Computed values

At the PBEsol level, the band of the Si-H stretch of SiH bonded to three Si (one mode per cell) at the reacting site after the step Si2H6(g) → Si2H5* + H* (at two bonded surface atoms (bare Si and bare Si)) on otherwise H-covered Si(110) (1.3 nm² cell) (remark: the product may have lower forms) shows a bond length averaged over the stretching bonds of 1.510 Å. According to rev-vdW-DF2, the band of the Ge-Si stretch of SiH2 bonded to Ge and Si (one mode per cell) at the reacting site after the step Si2H6(g) → Si2H5* + H* (at neighbouring atoms of two dimers in one row (bare Ge and bare Ge)) on clean Ge(001)-2×1 (2.6 nm² cell) (remark: the product may have lower forms) has a bond length averaged over the stretching bonds of 2.395 Å.